Simulation summary

Q: What does r2SCAN+U+rVV10 give for the (001) surface of Ni4MnRe2As4TeO26 (space group P-1)?
A: The electron affinity (semilocal DFT) is 6.49 eV and the depth of the valence band maximum below the vacuum level in semilocal DFT is 9.19 eV.

Task: estimate the r2SCAN+U+rVV10 result for a (100)-oriented Ni3O15Se4 surface (space group C2/m).
Answer: electron affinity (semilocal DFT) 6.05 eV and depth of the valence band maximum below the vacuum level in semilocal DFT 9.00 eV